Simulation summary

Crystal  Symmetry  System  Method  Remark  Result
Al2O3 on gallium-terminated (001) GaSb  -  O atom (bonded to 3 Al at 1.72 to 1.87 Å; 1.8 Å into the amorphous Al2O3 from the interface) in a stack  HSE06 hybrid DFT  one small model of the interface  q_IAO(O) in the ground state -0.91 e
(101) surface of ZnF2  -  reaction ZnCl* + F* + SiCl4(g) → ZnCl2* + SiFCl3(g) at a top Zn atom (originally bonded to 5 F), 1.32 nm² supercell  rev-vdW-DF2//r²SCAN+rVV10  not checked against measurements; a state may be metastable  energy change on ligand uptake -0.77 eV
Si2H6 on the (0001) surface of ruthenium precovered with 5.9 chlorine atoms per nm²  -  supercell area of 1.02 nm²  r²SCAN+rVV10//rev-vdW-DF2  the same calculation in rev-vdW-DF2 missed its lab check on clean surfaces; an adsorbate has partly split; it may split as it lands  binding energy to the surface (negative if bound) -3.16 eV
α-cristobalite SiO2(101) with 4.9 single silanols per nm²  -  reaction O-SiH(NMe2)2* + O3 → O-SiH(NMe2)(NMeCH2-OOOH)* (oxidant's insertion; following O-H* + SiH(NMe2)3 → O-SiH(NMe2)2* + HNMe2; the grafted Si is bonded to one O of the surface), 1.63 nm² cell  rev-vdW-DF2//r²SCAN+rVV10  not checked against measurements; a higher saddle may lie on the way; one determinant describes ozone poorly; the saddle covers only a later part of the step; the saddle covers only part of the step; the saddle may be that of another motion  activation energy of the reverse reaction 0.73 eV
HZO (HfZrO4)  Pc  interstitial oxygen, μ_tot(q = +2) = 0 μB, μ_tot(q = +1) = 1 μB, q = +2 in a metastable atomic configuration  HSE06 hybrid DFT  one charge is never the lowest (negative U); one vibration describes it poorly; the host also self-traps holes; such barriers missed their lab check, and real ones can be far lower  E_b,p (classical, CC diagram, q = +1 before capture) 0.52 eV
protonolysis reaction RhF6(g) + PH3(g) → Rh(PH2)F5(g) + HF(g)  -  -  PW6B95-D3(BJ)//ωB97X-D3(BJ)  the same calculation in ωB97M-V missed its lab check on transition metals' reaction enthalpies; a species has a lower, rearranged form; a species is a high-lying quartet, not what would really form  enthalpy change of the reaction at 298 K -191.1 kJ mol⁻¹
amorphous oxide of In and Ga in the atomic ratio 2:1  -  O atom (bonded to 3 In; 3.32 Å from the defect) at an O vacancy (charge 0; the missing O was bonded to 1 In and 2 Ga; nearest metals In at 1.5 Å, Ga at 1.9 Å, In at 3.2 Å, Ga at 3.2 Å and Ga at 3.4 Å)  LAK on r²SCAN geometries  such values missed their lab check; a learned potential made the glass; includes a lasting rearrangement of the glass  ¹⁷O C_Q 4.91 MHz
amorphous oxide of In and Zn in the atomic ratio 1:1  -  O atom (bonded to 1 In and 3 Zn; 3.32 Å from the defect) at interstitial H (charge +1; as a hydroxyl; nearest metals In at 2.4 Å, Zn at 2.4 Å, In at 2.7 Å, Zn at 2.7 Å and In at 2.7 Å)  LAK on r²SCAN geometries  such values missed their lab check; a learned potential made the glass  ¹⁷O C_Q 1.99 MHz